Ta$_{3}$Ti$_{4}$Nb$_{2}$ (P$\bar{3}$m1) | MS-PBEl | density of states N(E) averaged over approximately E$_{F}$ ± 0.2 eV: 1.786 states/eV per atom
MoPt3 (Pm-3m), +0.75% biaxial strain in the (001) plane | DFT (PBEsol) | density of states N(E) averaged over approximately E$_{F}$ ± 0.2 eV: 1.113 states/eV per atom | average Fermi velocity: 3.013 10⁵ m/s | spin polarisation of the electronic states near the Fermi level: 17.14 % | largest local magnetic moment (spin contribution): 1.244 μB | strain energy per atom: 1.643 meV/atom | avg. in-plane stress (+ = tension): 2.529 GPa
NiIrSi (P4/nmm), 6 GPa | BEEF-vdW | density of states N(E) averaged over approximately E$_{F}$ ± 0.2 eV: 0.791 states/eV per atom
PdCo$_{2}$Fe (P3m1) | r2SCAN meta-GGA | density of states N(E) averaged over approximately E$_{F}$ ± 0.2 eV: 0.811 states/eV per atom | average Fermi velocity: 3.382 10⁵ m/s | spin polarisation of the electronic states near the Fermi level: -66.97 % | largest local magnetic moment (spin contribution): 3.070 μB | μ$_{orb}$ of the most magnetic element: 0.064 μB
K$_{2}$N$_{2}$F (C2/m) | DFT-LDA | density of states N(E) averaged over approximately E$_{F}$ ± 0.2 eV: 0.461 states/eV per atom
Cr3Si-type SnMo$_{3}$ | HSE06 hybrid DFT | density of states N(E) averaged over approximately E$_{F}$ ± 0.2 eV: 0.421 states/eV per atom
Bi$_{2}$Zn$_{2}$Cd (P$\bar{3}$m1) | HSE06 hybrid DFT | density of states N(E) averaged over approximately E$_{F}$ ± 0.2 eV: 0.238 states/eV per atom
PbRuLa$_{3}$ (Pm$\bar{3}$m), with the lattice vectors of La$_{3}$RuSn | AM05 | density of states N(E) averaged over approximately E$_{F}$ ± 0.2 eV: 0.618 states/eV per atom
YC$_{2}$ (C2/c) | r2SCAN+SOC | density of states N(E) averaged over approximately E$_{F}$ ± 0.2 eV: 0.243 states/eV per atom
ScP (P6$_{3}$/mmc), NiAs-type starting geometry | SOGGA | density of states N(E) averaged over approximately E$_{F}$ ± 0.2 eV: 0.181 states/eV per atom | average Fermi velocity: 5.206 10⁵ m/s
NiPd$_{3}$Fe$_{4}$ (I4/mmm), biaxially strained by +1.6% in the (001) plane, cell otherwise fixed | r2SCAN meta-GGA | density of states N(E) averaged over approximately E$_{F}$ ± 0.2 eV: 0.617 states/eV per atom | spin polarisation of the electronic states near the Fermi level: -57.12 % | largest local magnetic moment (spin contribution): 3.143 μB
Cr2N (P42/mnm) | DFT-LDA | density of states N(E) averaged over approximately E$_{F}$ ± 0.2 eV: 1.227 states/eV per atom